MgSc$_{2}$Fe (space group #123) was studied in LDA, where its volume per atom equals 18.3 Å3/atom.
PtNiSi$_{2}$ (space group #6) was studied in SevenNet-l3i5 (machine-learned potential), where its volume per atom equals 13.7 Å3/atom.
Within SevenNet-l3i5 (machine-learned potential), ullmannite-type IrBiSe (+1.6% uniaxial strain along [111]) is found to have a volume per atom of 21.8 Å3/atom.
Within PET-MAD-S 1.6 (machine-learned potential), CaSn$_{2}$S$_{3}$ (space group #164) (at 4.5 GPa) is found to have a volume per atom of 22.9 Å3/atom.